DFT results

compound, space group, case, theory, remark, result
ZrMoS2Te2, "P3m1, #156", "niobium substitutional on molybdenum (NbMo), 1 out of 4", r²SCAN+rVV10, -, density of states within about 0.4 eV of the Fermi energy 0.341 states/eV per atom
magnesium gallium nitride Mg6Ga5N, "R-3c, #167", "aluminum substitutional on gallium (AlGa) (10-fold site), 1 out of 10", SOGGA, -, density of states within about 0.4 eV of the Fermi energy 0.282 states/eV per atom
inverse Heusler Fe2CoSi, F-43m, "neutral Co vacancy, 32-atom cell", mBEEF, -, density of states within about 0.4 eV of the Fermi energy 0.540 states/eV per atom; spin polarization P close to the Fermi level 7.84 %; cell spin magnetic moment 38.59 Bohr magnetons; largest atomic spin magnetic moment 2.763 Bohr magnetons
intermetallic Ti2Co, "Fd-3m, #227", "scandium substitutional on titanium (ScTi) (6-fold site), 1 out of 16", DFT (r2SCAN), "doubtful: the average over energy may be far from the value at the Fermi level itself, and can even change the other way", density of states within about 0.4 eV of the Fermi energy 1.030 states/eV per atom
intermetallic SrMg4AgZn2, "R-3m, #166", "cadmium substitutional on silver (CdAg), 25% Cd substitution", hybrid DFT (HSE06), -, density of states within about 0.4 eV of the Fermi energy 0.360 states/eV per atom
TiMo3S6Se2, "Pm, #6", "neutral titanium antisite on the molybdenum site (TiMo) (site 3 of 3), supercell size: 24 atoms", HSE06+D3(BJ), -, density of states within about 0.4 eV of the Fermi energy 0.367 states/eV per atom
intermetallic Hf3VZn8, "Cm, #8", "gallium substitutional on zinc (Ga_Zn) (site 2 of 4), 1 out of 24", hybrid DFT (HSE06), -, density of states within about 0.4 eV of the Fermi energy 0.348 states/eV per atom; spin polarization P close to the Fermi level -5.06 %; cell spin magnetic moment 3.763 Bohr magnetons; largest atomic spin magnetic moment 2.841 Bohr magnetons
Ti9Zn3C2N, "P-3m1, #164", -, SG4, -, density of states within about 0.4 eV of the Fermi energy 0.639 states/eV per atom
intermetallic Ag2In, "P-6m2, #187", "tin substitutional on indium (SnIn) (site 1 of 3), 1 out of 16", OFR2, doubtful, density of states within about 0.4 eV of the Fermi energy 0.265 states/eV per atom
Ga2Al4N5As, "Cm, #8", -, r²SCAN+D3(BJ), -, density of states within about 0.4 eV of the Fermi energy 0.030 states/eV per atom
rhombohedral Mn5Al8, -, "tungsten substitutional on manganese (WMn) (next to 7 Al and 5 Mn), 1 out of 10", hybrid DFT (HSE06), -, density of states within about 0.4 eV of the Fermi energy 0.351 states/eV per atom; spin polarization P close to the Fermi level -16.18 %; cell spin magnetic moment 29.76 Bohr magnetons; largest atomic spin magnetic moment 3.727 Bohr magnetons
intermetallic Ti2PtPd, "Cmmm, #65", "neutral vacant titanium site (VTi), supercell size: 32 atoms", DFT (r2SCAN), -, density of states within about 0.4 eV of the Fermi energy 1.047 states/eV per atom
LaY2Li3, P4/mmm, -, DFT (PBEsol), -, density of states within about 0.4 eV of the Fermi energy 1.295 states/eV per atom
intermetallic Ag12AlSn3, "P4/mmm, #123", "gold substitutional on silver (AuAg) (site 1 of 5), 8.33% Au substitution", hybrid DFT (HSE06), doubtful, density of states within about 0.4 eV of the Fermi energy 0.239 states/eV per atom
epsilon-Co3N, -, "antimony substitutional on cobalt (SbCo), 1 out of 18", mBEEF, doubtful, density of states within about 0.4 eV of the Fermi energy 0.582 states/eV per atom; spin polarization P close to the Fermi level -16.42 %; cell spin magnetic moment 16.37 Bohr magnetons; largest atomic spin magnetic moment 1.537 Bohr magnetons
molybdenum carbide Mo2C, "P-31m, #162", -, DFT (PBEsol), -, density of states within about 0.4 eV of the Fermi energy 0.641 states/eV per atom